Computed values

Task: estimate the rev-vdW-DF2 result for the reaction H2* + O* → OH* + H* on Ru(0001) precovered with 11.8 O per nm² (1.02 nm² cell) (remark: this method missed its lab check on clean surfaces' barriers; it binds differently on the clean surface).
Answer: energy of the transition state less that on the clean surface, both relative to the gas 1.39 eV

Task: estimate the r2SCAN+rVV10//rev-vdW-DF2 result for the reaction MoH2Cp2* → MoH2(Cp)* + (Cp)* on Mo(110) precovered with 4.6 NH per nm² (1.75 nm² cell) (remark: the same calculation in rev-vdW-DF2 missed its lab check on clean surfaces' barriers; the clean surface was searched harder than the layer; the clean surface's value is doubtful).
Answer: energy of the transition state less that on the clean surface, both relative to the gas 0.82 eV